{"formula": "hexagonal ReB2", "sg": "P63/mmc", "case": "at 12 GPa", "xc": "revPBE", "mean density of states in a window of roughly ±0.2 eV centred on EF [states/eV per atom]": 0.206}